DFT results

- NbSe$_4$W (space group P$\bar{6}$m2, No. 187), -1.5% [1$\bar{1}$00] uniaxial strain: GFN1-xTB (tight binding) (remark: doubtful: it relaxed to a cell whose proportions differ from the given one's by over 8%) cell volume per atom 18.1 Å3/atom
- BaSrTi$_2$O$_6$ (BST50) (space group Amm2, No. 38): PET-OMAD-S+D3(BJ) (machine-learned potential) cell volume per atom 11.9 Å3/atom
- PtRu$_3$ (space group Imm2, No. 44): DFT (PBEsol) cell volume per atom 13.7 Å3/atom
- spinel ZnGa2O4 (space group Fd-3m): DFT (PBE) cell volume per atom 10.8 Å3/atom
- CdSSeZn (space group P3m1, No. 156), pressurized to 6 GPa: DFT-LDA cell volume per atom 21.2 Å3/atom
- ordered Hf$_{0.75}$Zr$_{0.25}$O$_2$ (space group I$\bar{4}$2m, No. 121), -3% [001] uniaxial strain: DFT (PBEsol) cell volume per atom 10.6 Å3/atom
- CuGaN$_2$Rb (space group P$\bar{4}$m2, No. 115): SevenNet-0 (machine-learned potential) cell volume per atom 17.3 Å3/atom
- C$_4$Hf$_3$Nb$_3$ (space group P3m1, No. 156), pressurized to 2.5 GPa: MACE-MPA-0 (machine-learned potential) cell volume per atom 14.1 Å3/atom
- PtPdNi2Si4 (space group Pm): SevenNet-0 (machine-learned potential) (remark: doubtful: it relaxed to a cell whose proportions differ from the given one's by over 8%) cell volume per atom 13.7 Å3/atom
- Cr$_6$Ge$_6$Y (space group P6/mmm, No. 191), +1% [0001] uniaxial strain: DFT (PBEsol) cell volume per atom 14.0 Å3/atom
- Co$_7$Mn (space group P4/mmm, No. 123), biaxial ε$_∥$ = +1.2%, (001) plane: PET-OMat-S (machine-learned potential) cell volume per atom 11.2 Å3/atom
- HfMoN$_4$Nb$_2$ (space group Pmm2, No. 25): DFT (PBEsol) cell volume per atom 10.5 Å3/atom